Simulation summary

Q: What does PBEsol + non-self-consistent spin-orbit coupling on rescaled r2SCAN geometries give for a self-supporting film (orientation (111), thickness 3.01 nm) of ruthenium aluminide (Pm-3m, No. 221) (35 atomic planes, top and bottom surfaces terminated by aluminum)?
A: The density of states at the Fermi level is 0.832 states/(eV atom).

Q: What does RPBE on rescaled r2SCAN geometries give for a freestanding [0001]-oriented nanowire, 1.33 nm in diameter, of tungsten carbide (P-6m2, No. 187) (W19C19 per period, 38 atoms in total) (remark: partly reconstructed from the ideal cut; functionals differ widely on its moments)?
A: The density of states at the Fermi level is 0.405 states/(eV atom).

Task: estimate the r2SCAN on PBEsol geometries result for Si lattice sites left vacant at random in trimolybdenum silicide (Pm-3n, No. 223) (6.2 defects per 100 lattice sites, i.e. 25% of the Si sublattice).
Answer: density of states at the Fermi level 0.41 states/(eV atom)

Q: What does PBEsol on rescaled r2SCAN geometries give for a self-supporting film (orientation (111), thickness 1.1 nm) of rhodium (Fm-3m, No. 225) (5 monolayers) (remark: functionals differ widely on its moments)?
A: The density of states at the Fermi level is 1.56 states/(eV atom).

Task: estimate the PBEsol on rescaled r2SCAN geometries result for a self-supporting film (orientation (111), thickness 1.07 nm) of nickel monoaluminide (Pm-3m, No. 221) (13 atomic planes, Al termination on each side, ordered F adsorption on the top surface at 7.1 atoms nm⁻²).
Answer: density of states at the Fermi level (per atom of the conductor) 0.416 states/(eV atom)

Q: What does r2SCAN on PBEsol geometries give for anti-site disordering in Al2Y (Fd-3m, No. 227) (degree of long-range order η = 0.76, 1 for perfect order, 0 for a random alloy)?
A: The density of states at the Fermi level is 0.51 states/(eV atom) and the energy above the perfect crystal is 0.184 eV/atom.

Q: What does DFT (r2SCAN) give for a self-supporting film (orientation (110), thickness 2.35 nm) of niobium (Im-3m, No. 229) (10 monolayers)?
A: The density of states at the Fermi level is 1.38 states/(eV atom).

Task: estimate the LDA on PBEsol geometries result for randomly placed Al atoms on Cu sites in CuAl (C2/m) (3.0 per 100 lattice sites, or 6% of the Cu sites).
Answer: density of states at the Fermi level 0.24 states/(eV atom)